[DFT (LDA)] Sc2Hf6N7 [Fm-3m]: incompressibility = 259 GPa
[DFT-r2SCAN] Ir₂FeAl [Fm3̄m, no. 225]: shear modulus of elasticity = 98 GPa, Young's modulus = 261 GPa
[DFT-r2SCAN] WC-type ZrSe [P6̄m2, no. 187]: average volume per atom = 20.1 Å³ per atom
[DFT-r2SCAN] La₁₇GdO₂₄ICl₅ [P1, no. 1]: shear modulus of elasticity = 21 GPa, Young's modulus = 56 GPa
[r2SCAN+U] LuCoO3 [P63cm] (remark: the magnetic order is undecided): magnetic moment = 0.00 μB/atom
[DFT-r2SCAN] Ni₄Rh [I4/m, no. 87], (231) facet: E_vac − EF = 4.62 eV
[DFT-HSE06] GdPd15SbSe31 [P1]: theoretical energy band gap = 0.53 eV
[DFT-r2SCAN] Ni₂ZnSi [Fm3̄m, no. 225], interstitial hydrogen atom: binding energy for single-H insertion = -1.08 eV, volume change on inserting one H atom = 11.3 Å^3, change in total cell magnetisation on addition of one hydrogen atom = 0.00 Bohr magnetons
[DFT-r2SCAN] Na₃Nb₄O₈ [P6̄m2, no. 187]: average volume per atom = 11.8 Å³ per atom
[r2SCAN+rVV10] ordered Mg₀.₅Zn₀.₅SnAs₂ [I4̄, no. 82], (103) facet: surface energy σ = 0.85 J m-2
[DFT-HSE06] RbScF₄ [Ima2, no. 46]: theoretical minimum direct band gap = 8.88 eV
[DFT-HSE06] ordered BeGa₀.₅Al₀.₅AsTe [Pm, no. 6]: theoretical energy band gap = 1.99 eV